When monoclinic MgCd$_2$Te$_3$ (Cc, monoclinic) is calculated with DFT-r2SCAN, the ρ$_{calc}$ is 5.03 g/cc, the decomposition energy ΔE$_d$ (compound minus competing phases) is 2 meV atom⁻¹ and the atomization energy per atom is 2.51 eV atom⁻¹.
We ran the Boltzmann equation for a metal (r2SCAN, scaled by Ziman's formula, with PBEsol's spin-orbit correction) on BaMg2Pb2 (P4/nmm) (spin-orbit: if heavy) and found that its r2SCAN Ziman electron-phonon resistivity at 77 K, SOC-corrected where applicable is 9.05 μΩ-cm.
We ran DFT-r2SCAN on hexagonal PdCd$_2$In (P6$_3$cm, hexagonal) (no spin) and found that its heat of formation is -0.31 eV atom⁻¹.
When orthorhombic Ag$_2$CdGeS$_4$ (Pmn2$_1$, orthorhombic) is calculated with r2SCAN, for one domain at 0 K, the absolute value of the piezoelectric charge constant d$_{33}$ along the c axis is 9.0 pC/N.
When tetragonal Ni$_4$CuAl$_3$ (P4/mmm, tetragonal) is calculated with DFT-r2SCAN, the r2SCAN λ⟨ω²⟩ with spin-orbit correction where applied is 129 meV², the α²F-weighted log-average phonon energy from r2SCAN, including any correction for SOC is 17.6 meV and the clean-limit depairing current density is 0.00 MA/cm².
We ran DFT-r2SCAN on the (110) surface of HoFeCo (Imma) and found that its work function φ is 3.27 eV.
When In2Se2S (I41md) is calculated with DFT-HSE06, the theoretical energy band gap is 2.33 eV.
When Sn5Te6 (R-3m) is calculated with DFT-HSE06, the theoretical energy band gap is 0.00 eV.
We ran DFT-r2SCAN on orthorhombic Ba$_3$In$_2$Te$_2$S$_4$ (Imm2, orthorhombic) (temperature: 300) and found that its LTC in the direction of easiest heat flow at 300 K from the phonon Boltzmann equation at the r2SCAN level is 1.53 W/m·K, its mean κ$_{lat}$ at 300 K with no phonon–isotope scattering (r2SCAN phonon BTE) is 0.99 W/m·K, its fractional four-phonon contribution to the inverse lifetime of heat-carrying phonons at 300 K from Boltzmann transport theory at the r2SCAN level is 13.6 %, its phonon MFP at 50% of cumulative κ$_L$ at 300 K from the Boltzmann transport equation with r2SCAN is 8.2 nm, its lattice thermal conductivity along the a axis at 300 K from the Boltzmann transport equation with r2SCAN is 1.53 W/m·K and its b-axis κ$_l$ at T = 300 K obtained by solving the BTE with the r²SCAN functional is 0.65 W/m·K.
We ran DFT-PBEsol on tetragonal Y$_4$SbSe$_3$ (I4/mmm, tetragonal) and found that its heat of formation is -1.69 eV atom⁻¹.
We ran DFT-r2SCAN on cubic Fe$_2$CoAl (F$\bar{4}$3m, cubic) and found that its heat of formation is -0.22 eV atom⁻¹.
We ran HSE06+D3 on orthorhombic Nd$_3$GaO$_6$ (Cmc2$_1$, orthorhombic) and found that its heat of formation is -3.22 eV atom⁻¹.
When monoclinic Sr$_2$ZnAl$_3$ (Cm, monoclinic) is calculated with DFT-r2SCAN, the net magnetic moment μ is 0.00 μB per atom.
We ran DFT-r2SCAN on GdNiAl (P-62m) and found that its cell volume per atom is 18.3 Å3/atom.
When rhombohedral Hf$_4$BN$_3$ (R$\bar{3}$m, rhombohedral) (spin-orbit: if heavy) is calculated with Eliashberg theory (on r2SCAN's linear response, with PBEsol's spin-orbit correction), the isotropic Eliashberg T$_c$ is 7.1 K, the superconducting transition temperature from anisotropic Eliashberg theory in r2SCAN, including any correction for spin-orbit coupling is 8.4 K, the dimensionless e-ph coupling constant is 0.74, the α²F-weighted log-average phonon energy from r2SCAN, including any correction for SOC is 22.7 meV, the Sommerfeld coefficient γ (r2SCAN, SOC-corrected where applicable) is 7.85 mJ/(mol K²) and the defect-free London length λ$_L$ calculated with r2SCAN, including the spin-orbit correction if any is 50 nm.
We ran r2SCAN+rVV10 on cubic HgCd$_3$S$_4$ (P$\bar{4}$3m, cubic) and found that its cell volume per atom is 25.1 Å3/atom.
When tetragonal Tc$_8$Co (I4/mmm, tetragonal) is calculated with DFT-r2SCAN, the maximum on-site magnetic moment is 2.02 Bohr magnetons, the magnetization is 0.19 T, the magnitude of the spin polarization at the Fermi level is 17 % and the magnetic energy difference ΔE = E$_{other}$ − E$_{FM}$ (lowest-energy other order) is 17 meV per magnetic atom.
We ran DFT-r2SCAN on Mn2Pt5Zn (Pbam) and found that its mean imaginary relative permittivity ε″ due to interband transitions in the 800–2500 nm range is 42.5, its spectrally averaged (700–1350 nm) volume-normalised absorption of a small nanosphere in water is 4.4 μm² per μm³ and its spectrally averaged (400–700 nm) volume-normalised absorption of a small nanosphere in water is 11.3 μm² per μm³.
We ran r2SCANh on Hg2BeTe3 (Cc) and found that its cell volume per atom is 30.2 Å3/atom.
We ran r2SCAN+rVV10 on monoclinic Be$_2$Pb$_2$AsP$_3$ (C2, monoclinic) and found that its net magnetic moment μ is 0.00 μB per atom.
When the (112) face of monoclinic Ac$_3$Zn$_2$Si$_4$ (C2/m, monoclinic) is calculated with r2SCAN+rVV10, the surface formation energy is 1.14 J m⁻².
We ran DFT-r2SCAN on Hf3Al (P63/mmc) and found that its ρ$_{calc}$ is 11.52 g/cc, its decomposition energy ΔE$_d$ (compound minus competing phases) is 18 meV atom⁻¹, its atomization energy per atom is 5.91 eV atom⁻¹ and its density of states at the Fermi level is 0.53 per eV per atom.
We ran r2SCAN+rVV10 on tetragonal AgZn$_2$AlS$_4$ (I$\bar{4}$2m, tetragonal) and found that its theoretical energy band gap is 2.42 eV.
We ran PBEsol+DMFT at 600 K with U = 5 eV and no U on the anions on triclinic Fe$_9$O$_{10}$ (P$\bar{1}$, triclinic) (u: 5.0, double counting: following, bands: pbesol, kelvin: 600, wavelength: 633) (remark: with a gap that is probably too wide) and found that its DMFT reflectance at 633 nm is 16 %, its DMFT absorption coefficient at 633 nm is 2.8 per μm, its photon energy at which an insulator's DMFT absorption coefficient reaches 5 μm⁻¹ is 2.5 eV and its solar absorptance α$_s$ of the 200 nm insulating film (DMFT) is 30.5 %.